[PBEsol] Zr₅CuIn₃ (P6₃/mcm): net magnetic moment = 0.0 μB/atom